| crystal | symmetry | case | measured | method | calculated lowest direct bandgap [eV] |
|---|---|---|---|---|---|
| Cu2CdSnTe4 | I-42m | - | - | HSE06 | 0.337 |
| zinc-blende CdSe | F-43m | at 2 GPa | CdSe (sphalerite, F-43m) at ambient pressure: band gap 1.7 eV (300 K, direct) | GW (G₀W₀@PBE) | 1.375 |